DFT results

Calculations on the Ni_i defect in monoclinic diarsenic triselenide with DD-RSH-CAM (remark: this charge state isn't settled) yield a d_min(Ni–Se), q = +2 of 2.58 Å, a d_min(Ni–Se), q = +1 of 2.55 Å and a d_min(Ni–As), q = -2 of 2.43 Å.